Computed values

According to r2SCAN shifted to the HSE06 gap, Ag1 F6 Mg1 Tl1 (P42nm) has a theoretical absorption threshold measured from the band-gap energy of 0.42 eV, a direct absorption onset at α = 10 μm⁻¹ of 3.46 eV, an α_dir(589 nm) of 0.00 per μm and an ideal solar conversion efficiency of a 0.5 micron thick PV cell without phonon-assisted absorption of 9.0 %.

At the r2SCAN shifted to the HSE06 gap level, Bi1 In1 O4 (P2/c) shows a theoretical absorption threshold measured from the band-gap energy of 0.07 eV, a direct absorption onset at α = 10 μm⁻¹ of 2.68 eV, an α_dir(589 nm) of 6.4 per μm and an ideal solar conversion efficiency of a 0.5 micron thick PV cell without phonon-assisted absorption of 29.6 %.

At the r2SCAN shifted to the HSE06 gap level, Au1 Rh1 S2 (R-3m) shows a theoretical absorption threshold measured from the band-gap energy of 0.73 eV, a direct absorption onset at α = 10 μm⁻¹ of 2.42 eV, an α_dir(589 nm) of 0.00 per μm and an ideal solar conversion efficiency of a 0.5 micron thick PV cell without phonon-assisted absorption of 9.8 %.

At the r2SCAN+rVV10 shifted to the HSE06 gap level, Nb2 S9 (P-1) shows a theoretical absorption threshold measured from the band-gap energy of 0.05 eV, a direct absorption onset at α = 10 μm⁻¹ of 2.29 eV, an α_dir(589 nm) of 1.5 per μm and an ideal solar conversion efficiency of a 0.5 micron thick PV cell without phonon-assisted absorption of 20.2 %.

According to r2SCAN+rVV10 shifted to the HSE06 gap, Cu1 In1 Se4 Sn1 (Imma) has a theoretical absorption threshold measured from the band-gap energy of 0.32 eV, a direct absorption onset at α = 10 μm⁻¹ of 1.51 eV, an α_dir(589 nm) of 14 per μm and an ideal solar conversion efficiency of a 0.5 micron thick PV cell without phonon-assisted absorption of 12.5 %.

At the r2SCAN shifted to the HSE06 gap level, Tm6PuO12 (R-3) (remark: 4f levels left out) shows a theoretical absorption threshold measured from the band-gap energy of 0.76 eV, a direct absorption onset at α = 10 μm⁻¹ of 4.20 eV, an α_dir(589 nm) of 0.00 per μm and an ideal solar conversion efficiency of a 0.5 micron thick PV cell without phonon-assisted absorption of 2.2 %.

At the r2SCAN+U shifted to the HSE06 gap level, Fe5O3F7 (C2) shows a theoretical absorption threshold measured from the band-gap energy of 0.47 eV, a direct absorption onset at α = 10 μm⁻¹ of 2.92 eV, an α_dir(589 nm) of 4.0 per μm and an ideal solar conversion efficiency of a 0.5 micron thick PV cell without phonon-assisted absorption of 13.4 %.

At the r2SCAN shifted to the HSE06 gap level, Hf2 N2 S1 (P63/mmc) shows a theoretical absorption threshold measured from the band-gap energy of 2.04 eV, a direct absorption onset at α = 10 μm⁻¹ of 4.05 eV, an α_dir(589 nm) of 0.00 per μm and an ideal solar conversion efficiency of a 0.5 micron thick PV cell without phonon-assisted absorption of 0.4 %.

At the r2SCAN shifted to the HSE06 gap level, H2 Se1 Th1 (Pmmn) shows a theoretical absorption threshold measured from the band-gap energy of 0.90 eV, a direct absorption onset at α = 10 μm⁻¹ of 3.27 eV, an α_dir(589 nm) of 0.00 per μm and an ideal solar conversion efficiency of a 0.5 micron thick PV cell without phonon-assisted absorption of 5.1 %.

According to r2SCAN+rVV10 shifted to the HSE06 gap, Bi1 In1 Rb2 Te4 (I-42m) has a theoretical absorption threshold measured from the band-gap energy of 0.71 eV, a direct absorption onset at α = 10 μm⁻¹ of 1.87 eV, an α_dir(589 nm) of 24 per μm and an ideal solar conversion efficiency of a 0.5 micron thick PV cell without phonon-assisted absorption of 14.1 %.

According to r2SCAN shifted to the HSE06 gap, Cu1 Mn1 S2 Tl1 (I-4m2) has a theoretical absorption threshold measured from the band-gap energy of 0.09 eV, a direct absorption onset at α = 10 μm⁻¹ of 2.56 eV, an α_dir(589 nm) of 0.00 per μm and an ideal solar conversion efficiency of a 0.5 micron thick PV cell without phonon-assisted absorption of 17.8 %.

According to r2SCAN+rVV10 shifted to the HSE06 gap, At1 O2 Ta1 (Cmcm) has a theoretical absorption threshold measured from the band-gap energy of 0.54 eV, a direct absorption onset at α = 10 μm⁻¹ of 1.77 eV, an α_dir(589 nm) of 11 per μm and an ideal solar conversion efficiency of a 0.5 micron thick PV cell without phonon-assisted absorption of 17.5 %.

According to r2SCAN+rVV10 shifted to the HSE06 gap, CsRe3Se4Br2 (P21/c) has a theoretical absorption threshold measured from the band-gap energy of 0.28 eV, a direct absorption onset at α = 10 μm⁻¹ of 2.91 eV, an α_dir(589 nm) of 0.00 per μm and an ideal solar conversion efficiency of a 0.5 micron thick PV cell without phonon-assisted absorption of 12.9 %.

At the r2SCAN+rVV10 shifted to the HSE06 gap level, Bi1 Cs1 Na1 Rb1 (P-3m1) shows a theoretical absorption threshold measured from the band-gap energy of 0.27 eV, a direct absorption onset at α = 10 μm⁻¹ of 1.73 eV, an α_dir(589 nm) of 29 per μm and an ideal solar conversion efficiency of a 0.5 micron thick PV cell without phonon-assisted absorption of 12.4 %.

At the r2SCAN+U shifted to the HSE06 gap level, NiIr2F8 (C2/m) shows a theoretical absorption threshold measured from the band-gap energy of 0.54 eV, a direct absorption onset at α = 10 μm⁻¹ of 2.41 eV, an α_dir(589 nm) of 0.55 per μm and an ideal solar conversion efficiency of a 0.5 micron thick PV cell without phonon-assisted absorption of 14.6 %.

According to r2SCAN+rVV10 shifted to the HSE06 gap, CaRuF6 (C2/m) has a theoretical absorption threshold measured from the band-gap energy of 0.08 eV, a direct absorption onset at α = 10 μm⁻¹ of 4.14 eV, an α_dir(589 nm) of 0.00 per μm and an ideal solar conversion efficiency of a 0.5 micron thick PV cell without phonon-assisted absorption of 3.0 %.